MVS run on Pt2CuAl (space group P4/mmm), Au substituting for Cu, 1 in 8 finished: density of states within about 0.4 eV of the Fermi energy = 0.210 states/eV per atom
r2SCAN run on Ba2Nb5O9 (space group P4/mmm, tetragonal), Sc_Ba defect, substituted fraction x = 1/4 finished: density of states within about 0.4 eV of the Fermi energy = 0.206 states/eV per atom
optPBE-vdW run on Ag9Ga2Sn16 (space group Cm, monoclinic), far configuration finished: density of states within about 0.4 eV of the Fermi energy = 0.405 states/eV per atom
PBEsol run on LaVOSe2 (space group C2/m, monoclinic) finished: density of states within about 0.4 eV of the Fermi energy = 0.589 states/eV per atom, electron spin polarization in an energy window around EF = 92.47 %, maximum local spin moment = 1.893 μB
EV93 run on SrPd3P (space group C2/m, monoclinic), P_i× defect, supercell size: 30 atoms finished: density of states within about 0.4 eV of the Fermi energy = 0.358 states/eV per atom
r2SCAN+rVV10 run on VFe6Ga (space group P4/mmm, tetragonal), Cd_Ga defect, substituted fraction x = 1/4 (remark: doubtful) finished: density of states within about 0.4 eV of the Fermi energy = 0.584 states/eV per atom, electron spin polarization in an energy window around EF = -26.09 %, net spin magnetization integrated over the cell = 52.58 μB, maximum local spin moment = 2.740 μB
mBEEF run on Fe2CoPd (space group P4/mmm, tetragonal), Rh_Co defect (14-fold site), 16.7% Rh-doped finished: density of states within about 0.4 eV of the Fermi energy = 0.608 states/eV per atom, electron spin polarization in an energy window around EF = -61.35 %, net spin magnetization integrated over the cell = 48.59 μB, maximum local spin moment = 3.230 μB
r2SCAN+SOC run on Ag2In6Sn (space group Cm, monoclinic), C_i× defect, supercell size: 27 atoms finished: density of states within about 0.4 eV of the Fermi energy = 0.386 states/eV per atom
LDA run on IrCo2NiAl4 (space group R-3m) finished: density of states within about 0.4 eV of the Fermi energy = 0.528 states/eV per atom, electron spin polarization in an energy window around EF = 0.96 %, maximum local spin moment = 0.283 μB
HSE06 run on plutonium disilicide (space group P6/mmm, hexagonal) (remark: not the ground state) finished: density of states within about 0.4 eV of the Fermi energy = 0.426 states/eV per atom, electron spin polarization in an energy window around EF = 23.36 %, maximum local spin moment = 5.064 μB
r2SCAN run on Mg2Ga5 (space group I4/mmm, tetragonal), Mg_Ga× defect (9-fold site), supercell size: 28 atoms finished: density of states within about 0.4 eV of the Fermi energy = 0.244 states/eV per atom
HISS run on Nb8N (space group P42/mnm), S substituting for N, 1 in 4 finished: density of states within about 0.4 eV of the Fermi energy = 0.626 states/eV per atom
HSE06 run on Mg2MoWSe8 (space group P2) finished: density of states within about 0.4 eV of the Fermi energy = 0.162 states/eV per atom
r2SCAN run on Hf3Ti5C2N4 (space group P1, triclinic) finished: density of states within about 0.4 eV of the Fermi energy = 0.339 states/eV per atom
r2SCAN run on potassium nitride (space group P63/mcm, hexagonal) finished: density of states within about 0.4 eV of the Fermi energy = 0.823 states/eV per atom
AM05 run on HfRhPtAl (space group I-4m2), Ga substituting for Al, 1 in 8 finished: density of states within about 0.4 eV of the Fermi energy = 0.371 states/eV per atom
HSE06 run on InB4N4P (space group R3m, rhombohedral), N_P× defect, supercell size: 40 atoms finished: density of states within about 0.4 eV of the Fermi energy = 0.104 states/eV per atom
LDA run on Ti5CN4 (space group I4/mmm), neutral N vacancy (site 2 of 2), 50-atom cell finished: density of states within about 0.4 eV of the Fermi energy = 0.388 states/eV per atom
HSE06 run on Ba2Ag4SbAs3 (space group P-4m2, tetragonal), V_As× defect (4-fold site), supercell size: 30 atoms (remark: doubtful: the average over energy may be far from the value at the Fermi level itself, and can even change the other way) finished: density of states within about 0.4 eV of the Fermi energy = 0.229 states/eV per atom
PBEsol run on Zr6AlC4 (space group P21/m, monoclinic), Pb_Al defect, substituted fraction x = 1/4 finished: density of states within about 0.4 eV of the Fermi energy = 0.351 states/eV per atom
HISS run on Ta3Sn (space group P4/mmm, tetragonal) finished: density of states within about 0.4 eV of the Fermi energy = 0.533 states/eV per atom
HSE06 run on Ni2AlSi2Ge (space group P21, monoclinic) finished: density of states within about 0.4 eV of the Fermi energy = 0.164 states/eV per atom, formation energy referenced to the C2221 phases of Ni2AlGe3 and Ni2AlSi3 = 5.870 meV/atom
SOGGA11 run on TaV5Rh2 (space group P-4m2), Mn substituting for Ta, 1 in 4 finished: density of states within about 0.4 eV of the Fermi energy = 1.019 states/eV per atom, electron spin polarization in an energy window around EF = 0.43 %, net spin magnetization integrated over the cell = 0.831 μB, maximum local spin moment = 0.943 μB
SG4 run on Yb2Au2Pb (space group P4/mbm, tetragonal), Sn_Pb defect, substituted fraction x = 1/6 finished: density of states within about 0.4 eV of the Fermi energy = 0.430 states/eV per atom